DFT results

formula & space group & system & theory & DOS within ~0.2 eV of E$_{F}$ [states/eV per atom] & spin polarization P close to the Fermi level [%] & largest atomic spin magnetic moment [μB] \\
\hline
AlCo$_{3}$ & P$\bar{6}$m2 & (11$\bar{2}$0) slab, t$_{film}$ = 7.7 Å & MS-PBEl & 0.686 & -28.58 & 2.018 \\